When the reaction SiH2Cl2(g) → SiHCl2* + H* (dissociative adsorption) at the two atoms of the upper terrace's last dimer (bare Si and bare Si) on Si(001)-(2×1):H surface with SB steps of the rebonded type, bare only at the reaction site (4.73 nm² cell) is calculated with transition-state theory on HSE06-D3(BJ)//r2SCAN+rVV10 with a ωB97M-V cluster correction (remark: r2SCAN+rVV10 missed its lab check on barriers), the lg(k/s⁻¹), adsorbed state → TS, at 800 °C is 10.3 and the lg(k/s⁻¹), adsorbed state → TS, at 1000 °C is 10.4.